Simulation summary

rev-vdW-DF2 gives Ta(N(CH3)2)5 adsorbed on Si-terminated TaSi2(10-12) a longest Ta-N bond length within the adsorbate of 2.07 Å and a longest C-N bond length within the adsorbate of 1.46 Å.